t-Hf0.5Zr0.5O2:Sr (P42/nmc) with 3.12% Sr on the cation sublattice and 1.56% charge-compensating V_O on the O sublattice, stress-free, one quasi-random Zr16Hf15SrO63 cell | r²SCAN+rVV10 (remark: the tetragonal cell is distorted, and is tetragonal only on average; the atoms moved further after the cell was relaxed, which leaves some stress) | crystal volume per cation-sublattice site: 33.56 Å^3
amorphous Ta2O5 with 4.7 OH/nm², reaction O-H* + Hf(NMe2)4 → O-Hf(NMe2)3* + HNMe2 (Hf(NMe2)4 = tetrakis(dimethylamido)hafnium) at a full inhibitor layer of (dimethylamino)trimethylsilane (bound by SiMe3(NMe2) + H* → SiC3H9* + C2H7N; 3.9 per nm²), 1.27 nm² cell | ωB97M-V//r²SCAN+rVV10 (remark: not checked against measurements; from a constrained structure, not a true saddle; one patch of a glass that a learned potential made; the slab has a lower form) | TS energy relative to separated reactants: 4.30 eV | E_a from the adsorbed state: 5.11 eV
Pd5SnP in P4/mmm, r2SCAN structure | HSE | (ρ₀λ)_a, constant mean free path: 15.1 ×10⁻¹⁶ Ω m² | resistivity–mean free path product for transport along c, constant-λ approximation: 13.8 ×10⁻¹⁶ Ω m² | resistivity scaling figure of merit ρλ (constant-λ approximation, from orientation-averaged σ): 14.7 ×10⁻¹⁶ Ω m²
amorphous InGaZnO4 of low density (4.75 g/cm³), O atom (of a hydroxyl; neighbours Zn at 2.09 Å (which has 4 O), Zn at 2.11 Å (4 O), In at 2.26 Å (6 O); H at 0.975 Å; 0.98 Å from the defect) at interstitial H (charge +1; as a hydroxyl; nearest metals Zn at 2.4 Å, In at 2.5 Å, Zn at 2.6 Å, Ga at 3.3 Å and Ga at 3.7 Å), 1 eV broadening, energy scale calibrated to ZnO's measured peak | r²SCAN with half a core hole (remark: such values missed their lab check; a learned potential made the glass) | rising-edge energy at 0.25 Mb in the O K-edge absorption spectrum: 533.71 eV | O K-edge XAS intensity-weighted average energy (IWAE, 528–548 eV): 539.86 eV | position of the 1st of 2 absorption peaks at the O K edge: 538.2 eV | energy of the 2nd of 2 peaks in the O K-edge XANES: 542.2 eV
amorphous SiO2 with 4.1 OH/nm², reaction O-H* + RuO4 → O-RuO3(OH)* at a full inhibitor layer of butyl(dimethylamino)dimethylsilane (bound by SiMe2(nBu)(NMe2) + H* → SiC6H15* + C2H7N; 2.1 per nm²), 1.45 nm² cell, gas at 10 Pa | transition-state theory on HSE06-D3(BJ)//r²SCAN+rVV10 (remark: not checked against measurements; one patch of a glass that a learned potential made; the slab has a lower form; with estimated vibrations) | log10 of the first-order rate constant for reaction of the adsorbed species, in s⁻¹, at 250 °C: -4.3
outward O diffusion at Ir(111), 1.7 O atoms/nm², from its most stable site up to 2.15 Å deep to that on the surface | r²SCAN+rVV10 on rescaled rev-vdW-DF2 geometries | overall activation energy (no ZPE): 0.10 eV
scandium–barium neutral-atom pair in isolation, lowest electronic state found, relative to the separate atoms | scalar-relativistic CCSD(T) (remark: not checked against measurements; less sure, as one determinant describes the pair poorly) | pair interaction energy at an interatomic distance of 2 Å: 5.295 eV | pair interaction energy at an interatomic distance of 2.2 Å: 2.712 eV | pair interaction energy at an interatomic distance of 2.4 Å: 1.348 eV
clean MgO(100) surface, intact adsorbed CO2, coverage 0.71 per nm² | r²SCAN on r²SCAN+rVV10 geometries | E_vac(with adsorbate) − E_vac(without adsorbate): 0.78 eV